Computed values

Calculations on GaB5Sb3As3 (Cm) with MACE-MPA-0 (machine-learned potential) yield a formation energy of 0.3 eV/atom.
With GGA-PBEsol, we obtain for Ga₄PN₃ (P3m1) (remark: doubtful: it includes the strain energy of another functional's geometry) a formation energy of -0.4 eV/atom.
Calculations on a two-dimensional crystal of HfVSe₄ (C2/m) (1 ML) with GGA-PBE (remark: doubtful: it includes the strain energy of another functional's geometry) yield a formation energy of -1.0 eV/atom.
With MACE-MPA-0 (machine-learned potential), we obtain for LaNdZr2O7 (Imma) a formation energy of -3.6 eV/atom.
With LDA, we obtain for a two-dimensional crystal of W₂SSe₂Te (Cm) (1 ML) (remark: doubtful: it includes the strain energy of another functional's geometry) a formation energy of -0.5 eV/atom.
With GGA-PBE, we obtain for NiAs₂O₆ (P3̄1m) (remark: doubtful) a formation energy of -1.1 eV/atom.
With GGA-PBEsol, we obtain for SnO2 (P3121) a formation energy of -1.4 eV/atom. In experiments on SnO2 (P42/mnm), the formation enthalpy is -577.6 kJ/mol (298 K).
Calculations on Cs2PbCdBr3Cl3 (Pmmm) with TPSS (remark: doubtful: it includes the strain energy of another functional's geometry) yield a formation energy of -1.4 eV/atom.